Calculated properties

- CH$_3$CH(CH$_3$)OH* dissociation to CH$_3$CH(CH$_3$)O* + H* on Br/Mo(110) with 5.3 Br atoms/nm², lateral cell area: 1.12 nm²: harmonic transition-state theory on optB88-vdW//rev-vdW-DF2 (remark: the same calculation in rev-vdW-DF2 missed its lab check on clean surfaces' barriers; any barrier to entering the layer is left out; may be too fast, as any rise to the separated fragments isn't counted) log10 of the reactive sticking coefficient at 300 °C, neglecting site blocking by the layer -0.2
- cubic-phase TaN (100) surface, bare before adsorption, with 2.6 × 10¹⁴ F atoms/cm² adsorbed, reaction HF(g) → F(surface) + 1/2 H2(g), A = 0.77 nm² per surface cell: rev-vdW-DF2//r2SCAN+rVV10 (remark: not checked against measurements; the starting surface has a lower form) mean reaction energy between zero coverage and this coverage -1.87 eV
- bulk InAs (F-43m) in which 3.12% of the indium sites are occupied by lead (impurity density 5.6×10²⁰ cm⁻³), periodic doping, neutral charge state, lattice vectors held at pristine r2SCAN+rVV10 values, SOC off: TASK on r2SCAN geometries (remark: not checked against measurements; its carriers are neither clearly free nor bound) magnetic moment per impurity atom 0.82 Bohr magnetons, local spin moment m_Pb 0.12 Bohr magnetons, local magnetic moment on the neighbors of Pb 0.33 Bohr magnetons
- fluorite CaF$_2$, complex formed by gallium incorporated on the calcium sublattice and a vacant calcium site, at the lowest point of the migration energy curve: GGA-PBEsol (remark: a rival form or path lies close; not checked against measurements) relaxation volume for q = -1, E$_F$ at the VBM 9.2 Å³, defect relaxation volume in charge state -1 at E$_F$ = E$_{CBM}$ -1.6 Å³
- aqueous [Zr(C7H4O3)(H2O)6]²⁺, square antiprismatic, singlet, ligand bound by 1 carboxyl O and 1 phenolic O; ligand, in any protonation state: salicylate: ωB97M-V/SMD//B3LYP-D4 with no outer waters Zr–O (ligand phenolic) Wiberg bond order 0.79, ligand carboxyl O–Zr Wiberg bond order 0.61, lowest Wiberg index between zirconium and an aqua ligand 0.30, largest Zr–O(water) Wiberg bond index 0.39
- Cl-Si(100)(2×1) with one Si-Cl bond on each dimer atom, one impact of a neutral 25 eV F atom, 0° incidence (along the normal), aimed 0.1 Å from the top Si atom, passing an Cl 1.9 Å above the top at 0.75 Å and an Si at the top at 0.10 Å, slab temperature 0 K, depths from the uppermost host atom, positive into the slab: r2SCAN molecular dynamics (remark: one trajectory, not a mean) rise in potential energy 0.6 fs into the simulation -0.37 eV, rise in potential energy 4.5 fs into the simulation -0.43 eV, rise in potential energy 8.4 fs into the simulation -0.33 eV, rise in potential energy 12.4 fs into the simulation 2.29 eV, rise in potential energy 16.3 fs into the simulation 9.50 eV, rise in potential energy 17.1 fs into the simulation 8.72 eV
- gas-phase abstraction Ru(Me-amd)2(CO)2 + CH3 → Ru(CH3NC(CH3)NCH2)(Me-amd)(CO)2 + CH4, Me-amd: N,N'-dimethylacetamidinate: PW6B95-D3(BJ)//ωB97X-D3(BJ) (remark: the same calculation in ωB97M-V missed its lab check on activation energies) doublet TS enthalpy relative to isolated reactants (T = 298 K) 16.4 kJ mol⁻¹
- bare ZrN(100), ordered monolayer of the amine C18H39N (R-NH2 → RNH2*, R = octadecyl), 3.18 molecules per nm², 1 per cell: rev-vdW-DF2 (remark: not checked against measurements) reaction energy per molecule relative to the uncoated surface and gas-phase molecules (negative = favorable) -2.44 eV, monolayer formation energy per unit area from the uncoated surface and the gas (negative if favourable) -7.8 eV/nm², surface work function prior to functionalisation 2.73 eV
- reaction Al(Me-amd)(C2H5)* → Al(Me-amd)* + C2H5* on Al-terminated Ni2Al3(10-11), Me-amd: N,N'-dimethylacetamidinate: r2SCAN+rVV10//rev-vdW-DF2 (remark: the same calculation in rev-vdW-DF2 missed its lab check; the barrier may be far too high, as the top wasn't joined to the reactant; no saddle, as the path falls straight to the products) E$_a$ along the proposed path (from the adsorbed reactant) 1.45 eV
- acid-hydrolytic rupture of the Si–N linkage of Si(OH)$_3$-NHSiH$_3$ (a molecular model of silicon nitride) by H$_3$O⁺ in aqueous media, 1 M etchant, 2 more waters treated explicitly, associative channel: LC-ωPBE-D3(BJ)/SMD//B3LYP-D4 (remark: this method missed its lab check) G(reactant complex) − G(separated reactants) at 25 °C 15.7 kJ mol⁻¹, Gibbs free energy of the first transition state (Si-O bond formation) relative to the separated reactants at 25 °C 28.3 kJ mol⁻¹, ΔG of the adduct intermediate with respect to the separate reactants at 25 °C 6.7 kJ mol⁻¹, ΔG$_{TS2}$ (Si-N breaking + H transfer, T = 25 °C, relative to the free reactants) 38.0 kJ mol⁻¹, product-complex free energy at 25 °C, referenced to the free reactants -40.5 kJ mol⁻¹
- α-Ga2O3 in R-3c, Zn on Ga's site, charge +1, 2 unpaired electrons: GGA-PBEsol (remark: sensitive to a small gap between the defect's levels) Zn–O bond-stretching force constant (3 nearest O neighbours) 5.0 eV/Å², bond-stretching force constant k between Zn and its 4th through 6th closest O atoms 1.6 eV/Å²
- Sc,H-codoped polar orthorhombic Hf$_{0.5}$Zr$_{0.5}$O$_2$ (Pca2₁) with Sc on 3.12% of cation sites and H on 1.56% of anion sites, no applied stress, Zr$_{16}$Hf$_{15}$ScO$_{63}$H quasirandom supercell (one configuration), homogeneous reversal via polar-spacer layer interchange: LDA (remark: not checked against measurements) energy difference between the reversed and initial states at fixed dopant positions 9.8 meV per formula unit, P$_{sp}$ (half the switching charge along c) 55.8 μC/cm2
- aqueous-phase Si–H bond breaking induced by F⁻ in the Si(SiH$_3$)$_3$–H cluster representing Si, 1 M etchant, 6 more waters treated explicitly, associative channel: r2SCAN-D4/SMD//B3LYP-D4 (remark: this method missed its lab check) Gibbs free energy of activation ΔG‡ at 25 °C for the greatest climb from the reactants or any previously reached minimum 105.1 kJ mol⁻¹, log10 of the reaction rate per bond in 1/s from the Eyring equation at 25 °C with 1 M etchant -5.6
- gas-phase protolysis Sc(Me-amd)3 + CH3OH → Sc(Me-amd)2(CH3O) + HMe-amd, HMe-amd: N,N'-dimethylacetamidine, Me-amd: N,N'-dimethylacetamidinate: ωB97X-D3(BJ) distance between the newly bonded Sc and O atoms in the first product 1.87 Å, MBO of the newly formed Sc–O bond in product 1 0.87, Hirshfeld atomic charge of scandium in product 1 0.59 e, interatomic distance R(H-N) of the newly created bond in the second product 1.00 Å, Mayer bond order (MBO) of the newly formed H–N bond in the second product 0.97
- WC in P$\bar{6}$m2, randomly distributed Ta_W substitutional defects, 11.8 defects per 100 lattice sites, i.e. 24% of the W sublattice: r2SCAN on PBEsol geometries N(E$_F$) 0.34 states/(eV atom)
- aqueous-phase silicon–oxygen bond scission by H$_3$PO$_4$ with H$_3$O⁺ participation in silicon oxynitride modeled as the Si(NH$_2$)(OH)$_2$-OSiH$_3$ cluster, 3 extra explicit H2O, [preassociated etchant] = 1 M, associative mechanism: ωB97M-V/SMD//B3LYP-D4 (remark: this method missed its lab check) product-complex free energy at 25 °C, referenced to the free reactants 4.2 kJ mol⁻¹
- Ga$_3$AlP$_4$ in P$\bar{4}$3m, tantalum in an interstitial position, alloy with ordered site occupancies: r2SCAN with HSE06 band edges (remark: a lower state may be missing) ZPL of the conduction-band-to-defect transition (initial charge state +2) 1.29 eV, relaxation energy for electron capture in charge state +2 0.14 eV, average phonon energy ⟨ħω⟩ for electron trapping at a defect of charge +2 29 meV, lower bound to the Huang-Rhys S factor for electron capture at a centre in charge state +2 4.9, classical nonradiative multiphonon (NMP) barrier for electron capture in charge state +2 2.33 eV, photoluminescence linewidth at room temperature for recombination of a conduction-band electron with the defect in charge state +2 0.21 eV
- GaAs, ruthenium in an interstitial position, μ$_{tot}$(q = +2) = 0 μB, μ$_{tot}$(q = +1) = 1 μB: HSE (remark: such values missed their lab check) photoluminescence linewidth at 0 K for recombination of a conduction-band electron with the defect in charge state +2 0.12 eV
- the product complex of the gas-phase ligand exchange TaBr5 + Al(N(CH3)2)3 → Ta(N(CH3)2)Br4 + Al(N(CH3)2)2Br, singlet: ωB97X-D3(BJ) relative entropy at 298 K and 1 bar (vs. separated reactants) -226.9 J/(mol K), Ta–N bond length (additional bond between the reactants) 2.23 Å, MBO of the extra Ta–N bond between the two reactants 0.67, Hirshfeld partial charge summed over the first reactant's atoms -0.07 e
- a Ge dangling bond (backed by three Si) near the interface of SiO2 on relaxed Si0.75Ge0.25(001), 0.5 Å into the Si0.75Ge0.25 from interface 2, total charge 0, reaction: Ge• + H2O → Ge-OH + H: r2SCAN + transition-state theory with a kT/h prefactor (remark: one path at one site in one model; the released atom ends up bonded, not free; the reactants have a lower arrangement; not checked against measurements) log10 of the zero-point-energy-corrected forward reaction frequency in Hz (s⁻¹) at 125 °C 3.6, log10 of the zero-point-energy-corrected forward reaction frequency in Hz (s⁻¹) at 400 °C 7.6
- alpha-cristobalite SiO$_2$ (101) surface, single silanol coverage 4.9 /nm², reaction O-MoCl4* + H2O2 → O-MoCl3(OOH)* + HCl (co-reactant's ligand exchange; following O-H* + MoCl5 → O-MoCl4* + HCl; the grafted Mo is bonded to one O of the surface), lateral cell area of 1.63 nm²: transition-state theory on HSE06-D3(BJ)//r2SCAN+rVV10 with a ωB97M-V cluster correction (remark: r2SCAN+rVV10 missed its lab check on barriers; a lower path may exist; the products lie above the transition state; the saddle may be that of another motion) base-10 logarithm of the rate constant (s⁻¹) at 300 °C, with the adsorbed state as the initial state 6.2, base-10 logarithm of the rate constant (s⁻¹) at 400 °C, with the adsorbed state as the initial state 7.4
- thermal ALD of WSi2 on Si-terminated tetragonal WSi2(112) from WOCl4, then Si2H6, doses: 10 Pa for 2 s then 100 Pa for 10 s, with 5 s purges: a mean-field microkinetic model on rev-vdW-DF2 (worse than guessing on published processes) (remark: this model missed its lab check; some by-products' volatility is assumed; saturation is unsure, as dense layers rebuild the surface; no growth of WSi2, with solid SiO2 favoured; that may be false, as this functional puts deposition too far uphill; not yet steady) net Si deposition per ALD cycle at 200 °C 0.00 atoms/nm²
- SiI$_2$ adsorbed on a silicon-terminated Mo$_3$Si(110) slab precovered with 14.8 nitrogen atoms per nm², lateral cell area: 1.35 nm²: rev-vdW-DF2 (remark: the surface itself rearranges; the layer rearranges into a lower form than its reference; the layer has a lower arrangement that the search missed; may include a further rebuilding of the surface) net QTAIM charge on the adsorbate 0.03 e, change in work function due to adsorption -0.14 eV, wavenumber of the stiffest harmonic adsorbate mode 338 1/cm
- interstitial O near the interface of Al2O3 on Al0.25Ga0.75N(0001), 5.9 Å into the Al0.25Ga0.75N from interface 1, the Ga face, (0001), of Al0.25Ga0.75N against Al2O3, bonded to 1 Al + 3 Ga at charge +2, bonded to 1 Al + 2 Ga at charge -2: HISS (remark: one site in one model; includes a wider rearrangement of the stack; the defect moves or rebonds away from this site; the same calculation in HSE06 missed its lab check) defect effective U parameter centered on charge state +1 0.04 eV, defect effective U parameter centered on charge state 0 2.01 eV